Computed values

WC gives WCr2PtC [P4/mmm, tetragonal] a net spin moment of 0.00 μ_B/atom.